With r2SCAN, we obtain for a neutral Cu vacancy (site 4 of 5) in ScZrCu10 in Pmmm (24-atom cell) a DOS within ~0.4 eV of E_F of 0.636 states/eV per atom.
Calculations on a neutral As vacancy (site 4 of 5) in In7GaAs7Sb in Cm (32-atom cell, from the pure elements) with PBEsol yield an energy of formation of 2.35 eV.
Calculations on Pb substituting for Ag in AgCuSn in F-43m (1 in 8) with LDA (remark: doubtful: it includes the strain energy of another functional's geometry) yield a ΔE_sub of 0.11 eV.
Calculations on the (001) surface of FeCo6Ni2 in Immm (10.5 Å thick) with r2SCAN yield a work function Φ of 4.49 eV.
Calculations on neutral Vac_Ag (site 4 of 4) in AgAl in I4mm (in the aluminum-rich limit, using a cell of 24 atoms) with HSE06 (remark: doubtful: it includes the strain energy of another functional's geometry) yield an energy of formation of 0.65 eV.
Calculations on a neutral Sn-on-Si antisite (site 5 of 7) in SnGe4Si7 in P3m1 (36-atom cell, from the pure elements) with HSE06 (remark: doubtful: it includes the strain energy of another functional's geometry) yield an energy of formation of 0.23 eV.
With HSE06, we obtain for neutral Na_Li in Na2Li2SrP2 in R-3m (49-atom supercell) a calculated largest eigenvalue gap in the neighborhood of the Fermi level of 1.799 eV and a calculated HOMO-LUMO gap of 1.799 eV.
Calculations on BeHgZn2S4 in R3m with HSE06 yield a calculated largest eigenvalue gap in the neighborhood of the Fermi level of 2.044 eV and a calculated HOMO-LUMO gap of 2.044 eV.
Calculations on the (100) surface of CoVO4 in Cmcm (8.1 Å thick) with HSE06 (remark: doubtful) yield a magnetic moment per atom of 0.22 Bohr magnetons per atom.
With LDA, we obtain for BaNbRhO6 in P312 a magnetic moment per atom of 0.22 Bohr magnetons per atom.
Calculations on BaCaPdAg in C2 with PET-OMat-S (machine-learned potential) yield a Hill shear modulus of 13.87 GPa, an isotropic Young's modulus in the Voigt–Reuss–Hill (VRH) scheme of 35.95 GPa, a Voigt-Reuss-Hill Poisson ratio ν_VRH of 0.296, an isotropic aggregate V_P of 2.972 km/s, a transverse acoustic velocity v_T in polycrystalline form of 1.600 km/s and a Debye temperature from elastic constants of 171.1 K.
With vdW-DF, we obtain for LaAuAs in P6_3/mmc a DOS within ~0.2 eV of E_F of 0.869 states/eV per atom.
Calculations on Sr2InGaO5 in Ima2 with HSE06 yield a calculated energy gap of 3.06 eV.
Calculations on the (110) surface of TaCoCuAl in P4mm (6.0 Å thick) with PBEsol yield a γ_surf of 2.14 J/m^2.
With HSE06, we obtain for the (010) surface of IrSiTe in P2_1/c (9.4 Å thick) a calculated energy gap of 0.44 eV.
Calculations on MgAgInSe2S in Cm with r2SCAN yield a heat of formation of -0.85 eV atom⁻¹.
Calculations on P_O (5-fold site) in BaO3 in Aea2 (16.7% P substitution) with r2SCAN+D3(BJ) yield a calculated HOMO-LUMO gap of 0.479 eV.
With r2SCAN, we obtain for the (11-20) surface of Zr2Mo2C3 in R3m (7.9 Å thick) a DOS within ~0.2 eV of E_F of 0.602 states/eV per atom.
Calculations on neutral Vac_Sc (8-fold site) in Sc3Rh4Ga in R-3m (32-atom supercell, elemental reference states) with optPBE-vdW (remark: doubtful: it includes the strain energy of another functional's geometry) yield an energy of formation of 3.06 eV.
With HSE06, we obtain for Gd_In in zinc blende indium(III) antimonide in F-43m (25% Gd substitution) a calculated largest eigenvalue gap in the neighborhood of the Fermi level of 1.141 eV, a calculated HOMO-LUMO gap of 1.141 eV, a net magnetic moment of the simulation cell (spin only) of 7 μ_B and a max. atomic spin moment m_s of 6.923 μ_B. In the lab, undoped InSb (sphalerite, F-43m) shows a band gap of 0.17 eV (300 K, direct).
With r2SCAN, we obtain for the (100) surface of ordered InAs0.8Sb0.2 in Imm2 (8.7 Å thick) a γ_surf of 0.52 J/m^2.
With HISS, we obtain for the (100) surface of BaI4 in P-1 (23.0 Å thick) a calculated lowest direct band-gap energy E_dir of 2.491 eV.
Calculations on the (010) surface of Cd3Zn2SeTe4 in Imm2 (4.4 Å thick) with HSE06 yield a mean nearest-neighbor separation of 2.621 angstrom, a geometric slab thickness excluding atomic radii of 2.988 angstrom and a smallest interatomic separation of 2.511 angstrom.
Calculations on neutral Ta_i in Ba3Sc2TaO9 in P-3m1 (30-atom supercell) with LDA yield a DOS within ~0.4 eV of E_F of 0.141 states/eV per atom.